tetragonal Sc2AsPO8 (I-4m2), +1.5% biaxial strain parallel to (001) / PET-OMat-S (machine-learned potential) / energy relative to the unstrained cell 3.217 meV/atom / mean in-plane stress, positive in tension 2.903 GPa
tetragonal Al2BiLaO6 (I-42m), -0.75% uniaxial deformation along [100] / PET-OMat-S (machine-learned potential) / energy relative to the unstrained cell 0.523 meV/atom / uniaxial stress, positive in tension -2.063 GPa